Simulation summary

Crystal; Space group; System; Functional; Remark; Magnetic moment [μB/atom]; measured
CaMgP4V2; P4/mmm, #123; -; WC; -; 0.23; -
AlCrO4Zn; Imma, #74; -; PBE+U; -; 0.00; -
CsNiO9P3; R3, #146; -; DFT-PBE; -; 0.14; -
CoFe; Pm-3m, #221; under 6 GPa pressure; DFT-PBEsol; -; 2.23; CoFe (Pm-3m) at ambient pressure: saturation moment per atom = 2.42 μB (ordered alloy)
MgCoNi; Amm2; -; DFT-PBE; -; 0.55; -
FeMnNi6; Fm-3m, #225; -; DFT-PBEsol; -; 1.22; -
RuNbO4; Cmmm; -; DFT-PBE; -; 0.17; -
AlLa2O6Ru; P4/mmm, #123; -; DFT-r2SCAN; -; 0.10; -
Na2NiO6; R-3, #148; -; DFT-PBEsol; -; 0.12; -
F5Fe4S3; Cmcm, #63; -; DFT-HSE06; not the ground state; 1.25; -
Co3In2Pd3Sn2; Pmm2, #25; in the unit cell of Co3Pd3In2Bi2; revPBE; -; 0.33; -
AlO3V; R3c, #161; ferromagnetically ordered; DFT-r2SCAN; -; 0.40; -
K2PtCl6-type Cl6MoRb2; -; -; DFT (LDA); -; 0.22; -
TaVO4; Cmmm; on the lattice of TaNbO4; DFT-r2SCAN; -; 0.33; -
NiP2GeSe6; C2; -; r2SCAN+rVV10; -; 0.20; -
Mg3MnSeTe3; Amm2, #38; under 4 GPa pressure; DFT-PBEsol; -; 0.62; -
Mn3Sn; I4/mmm; -; DFT-PBE; -; 0.26; -
Al4PtTi2V; Pmmm, #47; under 4 GPa pressure; DFT-PBE; -; 0.25; -
Co3Mn5; Im-3m, #229; -; r2SCAN+rVV10; -; 2.52; -
MnCoPd2; Pmmm; +1% uniaxial strain along [001], other dimensions held; AM05; -; 1.56; -
MnNi2O6Rb4; C2/m, #12; -; PBE+U; -; 0.54; -
InFe3O6; C2/m; -; PBE+U; -; 0.00; -
NiO; R-3m, #166; (11-20) plane strained biaxially by +2.4%; PW91+U; -; 0.00; -
Cd2Fe2O5; Cc, #9; -; PBE+U; -; 0.00; -
Al2GaMn2Pb; P4mm, #99; -; PW91; -; 0.71; -
CdCo5O8; F-43m, #216; -; DFT-r2SCAN; -; 0.21; -
Se4SnV; -; sheet, uniaxial strain εxx = +1%, x ∥ shortest lattice vector; DFT (LDA); -; 0.00; -
AgCoCs2F6; Fm-3m, #225; -; DFT-PBEsol; -; 0.35; -
MgO6ReSr2; Fm-3m, #225; under 20 GPa pressure; DFT-PBE; -; 0.00; -
HFeO2; Pmn21; +2.4% biaxial strain in the (001) plane, other dimensions held; DFT-PBEsol; -; 0.25; -
Mn2STe; R-3m, #166; under uniaxial strain of -1.2% in the [0001] direction; DFT-PBEsol; -; 0.00; -
Co6Cu; R-3m, #166; -; DFT-PBEsol; -; 1.36; -